First-principles data

crystal; symmetry; system; functional; remark; result
AgInSn; P2/m; neutral indium-site vacancy, 24-atom supercell; r²SCAN+rVV10; -; D(E) averaged from about 0.4 eV below to about 0.4 eV above E_F 0.372 states/eV per atom
ScPd₅In₄; P4/mmm; -; GGA-PBEsol; -; D(E) averaged from about 0.4 eV below to about 0.4 eV above E_F 0.398 states/eV per atom
MgTi₂O₄; Fd3̄m; nickel on the titanium site, 25% Ni substitution; PBEsol+U; doubtful: the run may have ended in a false, metastable or unconverged electronic or spin state; "D(E) averaged from about 0.4 eV below to about 0.4 eV above E_F 0.631 states/eV per atom; M_tot per cell 0.000 μ_B; largest atomic spin magnetic moment 0.000 μ_B"
Ti₂Ni; Fd3̄m; gallium on the nickel site, 1/8 substitution; GGA-PBEsol; -; D(E) averaged from about 0.4 eV below to about 0.4 eV above E_F 1.397 states/eV per atom